Crystal  System  Functional  Remark  Change in work function on coating [eV]
bare Ni(111)  ordered monolayer of the amine C12H27N (R-NH2 → RNH2*, R = dodecyl), 3.85 molecules per nm², 1 per cell  BEEF-vdW on rev-vdW-DF2 geometries  this kind of calculation missed its lab check; such changes were mostly too negative  -2.63